First-principles data

According to PBEsol, the band of the bend of OH bonded to Hf and Si (one mode per cell) at the reacting site after the step O-HfCl3* + MeOH → O-HfCl2(OMe)* + HCl (earlier: HfCl4 binds at O-H and loses Cl as HCl) on OH-terminated α-cristobalite SiO2(101) with 4.9 single Si-OH groups per nm² (1.6 nm² per periodic cell) (remark: not checked against measurements; the product may have lower forms; rough, from few k-points) has an infrared band strength per cell, summed over the two in-plane axes of 120 km/mol.